Computed values

DFT (r2SCAN) gives La₄S₂TeSeH₄ (C2/m) a mean separation ⟨d⟩ between selenium and its 12 closest neighbors of 3.190 Å and a mean separation ⟨d⟩ between tellurium and its 12 closest neighbors of 3.209 Å.